First-principles data

Task: estimate the HSE result for NiSnBiSb (Pm) (1/1 SL) (remark: doubtful: it includes the strain energy of another functional's geometry).
Answer: ΔH_f 0.18 eV/atom

Task: estimate the PET-OMat-S (machine-learned potential) result for ordered NiZr0.5Ti0.5 (P-1) (4/4 SL).
Answer: ΔH_f -0.41 eV/atom

Task: estimate the LDA result for UCo2Pt2Sn (P-4m2) (2/2 SL) (remark: doubtful: it includes the strain energy of another functional's geometry).
Answer: ΔH_f -0.28 eV/atom

Q: What does GGA-PBEsol give for TlCuO2 (P6_3/mmc)?
A: The ΔH_f is -0.61 eV/atom.